Computed values

Hf3N4 (trihafnium tetranitride) [C2/m], C-for-N substitution, Wyckoff site 4i, x = 0.38, y = 0, z = 0.11; r²SCAN with HSE06 band edges; no. of unpaired electrons for defect charge +3 0.00; no. of unpaired electrons for defect charge +1 0.00; no. of unpaired electrons for defect charge 0 1; no. of unpaired electrons for defect charge -1 0.00
pyrite-type MgSe2, N-for-Se substitution; r²SCAN with HSE06 band edges (remark: further charges may be stable); no. of unpaired electrons for defect charge 0 1; no. of unpaired electrons for defect charge -1 0.00
SnAlSbO6 [P-31c], Mn-for-Sn substitution; r²SCAN with HSE06 band edges (remark: further charges may be stable); no. of unpaired electrons for defect charge +1 2; no. of unpaired electrons for defect charge 0 3; no. of unpaired electrons for defect charge -1 4; no. of unpaired electrons for defect charge -2 5
Ga2Cu2Se3S [C2], Cu antisite on the Ga site; r²SCAN with HSE06 band edges (remark: further charges may be stable); no. of unpaired electrons for defect charge 0 2; no. of unpaired electrons for defect charge -2 0.00
CuLiCO3 [P2_1/c], Cu antisite on the Li site; r²SCAN with HSE06 band edges; no. of unpaired electrons for defect charge +1 1; no. of unpaired electrons for defect charge 0 0.00; no. of unpaired electrons for defect charge -2 0.00
Sr3O5C [I4/mcm], Cl-for-O substitution, crystallographic site 16l, atomic coordinates 0.12, 0.62, 0.33; r²SCAN with HSE06 band edges; no. of unpaired electrons for defect charge +1 0.00; no. of unpaired electrons for defect charge 0 1; no. of unpaired electrons for defect charge -1 0.00
ZnSiAsP [I2_12_12_1], Nb-for-Si substitution; r²SCAN with HSE06 band edges; no. of unpaired electrons for defect charge +1 0.00; no. of unpaired electrons for defect charge 0 1; no. of unpaired electrons for defect charge -1 2
Ge2SiAs3 [C2/m], vacancy on the Si sublattice; r²SCAN+rVV10 with HSE06 band edges (remark: further charges may be stable); no. of unpaired electrons for defect charge 0 0.00; no. of unpaired electrons for defect charge -1 1; no. of unpaired electrons for defect charge -2 0.00
Sr2P2S6 [P2_1/c], As-for-S substitution, reduced coordinates (0.28, 0.69, 0.96), position 4e; r²SCAN with HSE06 band edges; no. of unpaired electrons for defect charge +3 0.00; no. of unpaired electrons for defect charge +2 1; no. of unpaired electrons for defect charge +1 0.00; no. of unpaired electrons for defect charge 0 1; no. of unpaired electrons for defect charge -1 0.00
Mo2Ta2O11 [R-3m], vacancy on the O sublattice, Wyckoff position 18h (0.16, 0.84, 0.08); r²SCAN+rVV10 with HSE06 band edges (remark: further charges may be stable); no. of unpaired electrons for defect charge +2 0.00; no. of unpaired electrons for defect charge +1 1
SrMgSbF [P4/nmm], Sb vacancy; r²SCAN with HSE06 band edges; no. of unpaired electrons for defect charge +2 1; no. of unpaired electrons for defect charge +1 0.00; no. of unpaired electrons for defect charge 0 1
WO(P2O7) [C2/m], N on O's site, site 4i at 0.37 0 0.19; r²SCAN+rVV10 with HSE06 band edges; no. of unpaired electrons for defect charge +1 2; no. of unpaired electrons for defect charge 0 1; no. of unpaired electrons for defect charge -1 0.00
SnZn2SiN4 [Pmn2_1], vacancy on the Si sublattice; r²SCAN with HSE06 band edges; no. of unpaired electrons for defect charge +2 0.00; no. of unpaired electrons for defect charge +1 1; no. of unpaired electrons for defect charge 0 0.00; no. of unpaired electrons for defect charge -1 1
MgCaSe2 [R-3m], Mg interstitial; r²SCAN with HSE06 band edges (remark: further charges may be stable); no. of unpaired electrons for defect charge +2 0.00; no. of unpaired electrons for defect charge +1 1; no. of unpaired electrons for defect charge 0 0.00
alpha-Al2O3 [R-3c], Rh on Al's site; r²SCAN with HSE06 band edges (remark: further charges may be stable); no. of unpaired electrons for defect charge -4 0.00
ZnMg2Te3 [Cc], Al-for-Zn substitution; r²SCAN+rVV10 with HSE06 band edges; no. of unpaired electrons for defect charge +1 0.00; no. of unpaired electrons for defect charge 0 1; no. of unpaired electrons for defect charge -1 0.00
CdIn4As4S [R3m], In vacancy, site 3a at 0 0 0.4; r²SCAN+rVV10 with HSE06 band edges (remark: further charges may be stable); no. of unpaired electrons for defect charge -2 1
AlGaZn3Se6 [R3], Ni-for-Zn substitution; r²SCAN with HSE06 band edges; no. of unpaired electrons for defect charge +1 3; no. of unpaired electrons for defect charge 0 2; no. of unpaired electrons for defect charge -1 1
L-SbOF [Pnma], N on O's site; r²SCAN+rVV10 with HSE06 band edges (remark: further charges may be stable); no. of unpaired electrons for defect charge +3 0.00; no. of unpaired electrons for defect charge 0 1; no. of unpaired electrons for defect charge -1 0.00
Rb2Se2 [P-62m], O-for-Se substitution, reduced coordinates (0, 0, 0.3), position 2e; r²SCAN+rVV10 with HSE06 band edges; no. of unpaired electrons for defect charge +1 1; no. of unpaired electrons for defect charge 0 0.00; no. of unpaired electrons for defect charge -2 0.00
As2Se3 (arsenic(III) selenide) [P-1], As antisite on the Se site, Wyckoff site 2i, x = 0.23, y = 0.38, z = 0.24; r²SCAN+rVV10 with HSE06 band edges; no. of unpaired electrons for defect charge +1 0.00; no. of unpaired electrons for defect charge 0 1; no. of unpaired electrons for defect charge -1 0.00
wollastonite-type calcium metagermanate, N-for-O substitution, Wyckoff site 2i, x = 0.26, y = 0.32, z = 0.27; r²SCAN with HSE06 band edges (remark: further charges may be stable); no. of unpaired electrons for defect charge +3 0.00; no. of unpaired electrons for defect charge +2 1; no. of unpaired electrons for defect charge 0 1; no. of unpaired electrons for defect charge -1 0.00
lapieite (NiCuSbS3), vacancy on the Sb sublattice; r²SCAN with HSE06 band edges; no. of unpaired electrons for defect charge +1 0.00; no. of unpaired electrons for defect charge -1 0.00; no. of unpaired electrons for defect charge -2 1; no. of unpaired electrons for defect charge -3 0.00
IrPTe [Pbca], Se-for-P substitution; r²SCAN with HSE06 band edges (remark: further charges may be stable); no. of unpaired electrons for defect charge +1 0.00; no. of unpaired electrons for defect charge 0 1